Computed values

crystal; system; theory; remark; energy above the polar Pca2_1 film [meV per formula unit]
monoclinic (P21/c) Hf0.5Zr0.5O2 with Mg on 3.12% of the cation sites and compensating vacancies on 1.56% of the O sites; clamped to the polar phase's (001) plane at -2% biaxial strain, in its own lowest orientation, one quasi-random Zr16Hf15MgO63 cell; r2SCAN+rVV10; not checked against measurements; -26.9
Ge-alloyed polar Pca2₁ Hf₀.₅Zr₀.₅O₂ with Ge on 6.25% of cation sites; clamped to the polar phase's (001) plane at -3% biaxial strain, in its own lowest orientation, one quasi-random Hf15Zr15Ge2O64 cell; LDA; not checked against measurements; -57.5
O-deficient, Ba-doped monoclinic HfO₂ (P21/c), 3.12% of cation sites holding Ba and 1.56% of O sites empty for charge neutrality; clamped to the polar phase's (111) plane at +3% biaxial strain, in its own lowest orientation, one quasi-random Hf31BaO63 cell; r2SCAN; not checked against measurements; -48.2
monoclinic (P21/c) HfO2 with uncompensated vacancies on 3.12% of the O sites; clamped to the polar phase's (111) plane at -2% biaxial strain, in its own lowest orientation, Hf32O62 cell; PBEsol; "not checked against measurements; the monoclinic phase is strongly distorted"; 4.8
t-phase Hf₀.₅Zr₀.₅O₂ (space group P42/nmc) with 6.25 cation% Ce; clamped to the polar phase's (111) plane at 0% biaxial strain, in its own lowest orientation, one quasi-random Hf15Zr15Ce2O64 cell; r2SCAN+rVV10; this method missed its lab check; 42.9
monoclinic (P21/c) Hf0.5Zr0.5O2 with Al on 6.25% of the cation sites and compensating vacancies on 1.56% of the O sites; clamped to the polar phase's (111) plane at +2% biaxial strain, in its own lowest orientation, one quasi-random Hf15Zr15Al2O63 cell; r2SCAN; not checked against measurements; 5.7
antipolar Pbca-ZrO₂ with 3.12% of the host cations replaced by calcium and 1.56% of the oxygen sites left vacant to compensate; clamped to the polar phase's (001) plane at +2% biaxial strain, in its own lowest orientation, one quasi-random Zr31CaO63 cell; HSE06 on r2SCAN+rVV10 geometries; not checked against measurements; -14.0
monoclinic (P21/c) HfO2 with Ce on 6.25% of the cation sites; clamped to the polar phase's (001) plane at -3% biaxial strain, in its own lowest orientation, one quasi-random Hf30Ce2O64 cell; r2SCAN+rVV10; not checked against measurements; -18.3
antipolar orthorhombic (Pbca) ZrO2 with Ce on 6.25% of the cation sites; clamped to the polar phase's (001) plane at -3% biaxial strain, in its own lowest orientation, one quasi-random Zr30Ce2O64 cell; r2SCAN+rVV10; not checked against measurements; -82.9
Sc-substituted polar orthorhombic ZrO₂ with Sc on 6.25% of cation sites and 1.56% of the O sites vacant to compensate it; clamped to the polar phase's (001) plane at +3% biaxial strain, in its own lowest orientation, one quasi-random Zr30Sc2O63 cell; r2SCAN+rVV10; not checked against measurements; -23.2
polar orthorhombic (Pca21) ZrO2 with Si on 6.25% of the cation sites; clamped to the polar phase's (001) plane at -1% biaxial strain, in its own lowest orientation, one quasi-random Zr30Si2O64 cell; PBEsol; not checked against measurements; 0.0
P21/c HfO₂; clamped to the polar phase's (111) plane at -2% biaxial strain, in its own lowest orientation; HSE06 on r2SCAN+rVV10 geometries; "not checked against measurements; the monoclinic phase is strongly distorted"; -23.6